gas-phase dissociation Rh(allyl)2⁻ → Rh(allyl)⁻ + allyl by ωB97M-V//ωB97X-D3(BJ) (remark: not checked against measurements) → energy change on dissociation at 0 K 3.86 eV